formula & symmetry & system & functional & result & observed \\
\hline
anatase TiO2 & I41/amd & (100) surface, 3.8 Å film & DFT-PBEsol & conduction band minimum below the vacuum level 4.87 eV & TiO2 (anatase, I41/amd): electron affinity 3.9 eV \\
CaF2 & Fm-3m & neutral Cu interstitial, 24-atom cell & DFT-PBEsol & largest displacement magnitude among host-lattice atoms 0.087 angstrom & - \\
(010) TiNiGe$_2$ surface & #31 & 11.5 Å thick film & DFT-r2SCAN & surface energy σ 1.17 J m-2 & - \\
GeHfSiN$_4$ & #6 & - & DFT-HSE06 & theoretical bandgap energy 3.27 eV & - \\
TaNbN$_2$ & #187 & - & PET-MAD-S 1.6 (machine-learned potential) & bulk modulus 258 GPa & - \\
NbVAsP & Imm2 & (100) surface, 6.6 Å film & DFT-PBE & mean NN distance 2.420 angstrom; film thickness (nucleus to nucleus) 5.564 angstrom; min. internuclear distance 2.346 angstrom & - \\
(11-20) FeCoNi surface & #156 & 6.1 Å thick film & DFT (LDA) & N(E) within ~0.2 eV of E$_F$ 1.271 states/eV per atom; DOS spin polarization near E$_F$ -69.93 %; maximum local spin moment 2.996 μB & - \\
Pd (palladium) & - & thin film exposing the (111) face, roughly 11 Å in thickness, outermost Pd sites occupied by Ni & DFT (LDA) & N(E) within ~0.2 eV of E$_F$ 2.022 states/eV per atom; DOS spin polarization near E$_F$ -65.43 %; maximum local spin moment 0.881 μB & - \\